First-principles data

At the DFT-PBE level, the (100) surface of Sc2InN3 (P21/m) (5.5 Å film) shows an electron work function of 4.97 eV.
According to DFT-PBEsol, a (110) slab of Co1 Si1 V1 (F-43m, no. 216) (thickness t = 3.8 Å) has an electron work function of 4.45 eV.
At the WC level, a (010) slab of ordered W0.75Mo0.25 (Cmmm, no. 65) (thickness t = 8.9 Å) shows an electron work function of 5.00 eV.
At the DFT-PBEsol level, the (010) surface of CoPtSi2 (Pmc21) (5.9 Å film) shows an electron work function of 4.81 eV.